3C-SiC (F4̄3m, no. 216), manganese substituting for carbon, charge +2, 3 unpaired electrons, Mn relaxed off the site, like an interstitial beside a vacancy, no free-carrier scattering; HSE06 (partly with r²SCAN force constants) + T-matrix and Boltzmann transport (remark: the same calculation in r2SCAN missed its lab check on dopants that give free carriers; the defect's scattering is probably a little low; leaves out scattering by the defect's spin or reorientation; may not be converged in the phonon mesh; from a small supercell, whose images affect the defect strongly); threshold defect concentration (10% decrease in lattice thermal conductivity κ_lat, 300 K): 1.8e+18 per cm³; threshold defect concentration (50% decrease in lattice thermal conductivity κ_lat, 300 K): 3.2e+19 per cm³